Calculated properties

Ca3Ga2Si3O12 [Ia-3d] by TASK => calculated offset of the lowest direct gap above the band gap from the TASK meta-GGA 0.00 eV
spinel CdY2S4 [Fd-3m] by TASK => calculated offset of the lowest direct gap above the band gap from the TASK meta-GGA 0.00 eV